Simulation summary

| Formula | Symmetry | System | Method | Remark | Result |
|---|---|---|---|---|---|
| SnAl2BeAs4 | I-42m | hydrogen interstitial | r2SCAN+rVV10 | - | volume change on inserting one H atom 6.5 Å3; Δμ_tot of the cell upon incorporation of a single H atom 0.00 μB |
| chalcopyrite GaAgTe2 | - | hydrogen interstitial | r2SCAN+rVV10 | in a cell of 8 atoms | volume change on inserting one H atom -3.0 Å3 |
| AlCeCaSiO6 | R3 | hydrogen interstitial | r2SCAN+U | - | volume change on inserting one H atom 7.0 Å3; Δμ_tot of the cell upon incorporation of a single H atom -1.32 μB |
| HfMgN2 | I4_1/amd | hydrogen interstitial | DFT (r2SCAN) | - | volume change on inserting one H atom 1.8 Å3 |
| ordered MgSn0.5Si0.5N2 | I-42m | hydrogen interstitial | DFT (r2SCAN) | in a cell of 16 atoms | volume change on inserting one H atom 7.6 Å3 |
| Cd2SnGeP4 | I-4 | interstitial H | DFT (r2SCAN) | - | volume change on inserting one H atom 15.7 Å3; Δμ_tot of the cell upon incorporation of a single H atom 0.00 μB |
| WBeN2 | R3m | hydrogen interstitial | DFT (r2SCAN) | - | volume change on inserting one H atom 3.3 Å3; Δμ_tot of the cell upon incorporation of a single H atom 0.00 μB |
| SnGa2ZnAs4 | I-4 | hydrogen interstitial | r2SCAN+rVV10 | - | volume change on inserting one H atom 16.8 Å3; Δμ_tot of the cell upon incorporation of a single H atom 0.00 μB |